DFT results

Crystal & Case & Theory & Remark & Change in electron barrier height at the top interface relative to the stoichiometric interface [eV] \\
\hline
short-circuited TiN(111)/Hf$_{0.5}$Zr$_{0.5}$O$_{2}$(001)/TiN(111) capacitor with a polar Pca2_1 film and N-terminated electrodes & film of 8 cation layers, ordered alloy, rock-salt TiN strained to the film lattice, abrupt monodomain model, polarization zero in cubic fluorite, O deficit of 1/2 per outermost cation at the top interface, polarization pointing toward the top interface & PBEsol on r2SCAN+rVV10 geometries & not checked against measurements; an electrode reconstructed; an electrode reconstructed in the reference capacitor & -1.44 \\